Ga6P5As (space group No. 8)
functional: PET-OMAD-S (machine-learned potential)
compression modulus: 75 GPa

ordered Sn0.0625Ge0.1875Si0.75 (space group No. 8)
functional: PET-MAD-S 1.6 (machine-learned potential)
compression modulus: 80 GPa

Ti2AgCu3Al2 (space group No. 6)
functional: PET-OMat-S (machine-learned potential)
compression modulus: 118 GPa

cubic CdS (space group No. 216)
functional: r2SCAN
compression modulus: 61 GPa
observed: CdS (hexagonal, P63mc): bulk modulus 59 GPa (293 K, polycrystal average from single-crystal data)

Fe2Co2Ni (space group No. 160)
functional: MACE-MPA-0 (machine-learned potential)
compression modulus: 158 GPa

HfSi2C3 (space group No. 156)
functional: SevenNet-0 (machine-learned potential)
compression modulus: 196 GPa

YCl3 (space group Pm-3m)
functional: PBEsol
compression modulus: 39 GPa

LuIn3 (space group No. 221)
functional: PBE
compression modulus: 53 GPa

ordered Ta0.5Nb0.5Bi (space group No. 44)
functional: PBEsol
compression modulus: 125 GPa

In2Al2PSb3 (space group No. 25)
functional: SevenNet-l3i5 (machine-learned potential)
compression modulus: 47 GPa

FeNi2ZnAl2 (space group No. 6)
functional: PET-OMat-S (machine-learned potential)
compression modulus: 155 GPa

NiSi2 (space group No. 139)
functional: SevenNet-l3i5 (machine-learned potential)
remark: doubtful: it relaxed to a cell whose proportions differ from the given one's by over 8%
compression modulus: 176 GPa

SnGeO2S2 (space group No. 65)
functional: MACE-MPA-0 (machine-learned potential)
compression modulus: 79 GPa

YScGaN3 (space group P3m1)
functional: r2SCAN
compression modulus: 197 GPa

In2MoO6 (space group No. 162)
functional: PBEsol
compression modulus: 196 GPa

ScGa2AlO6 (space group R3), on the lattice of ScIn2AlO6
functional: SevenNet-l3i5 (machine-learned potential)
compression modulus: 113 GPa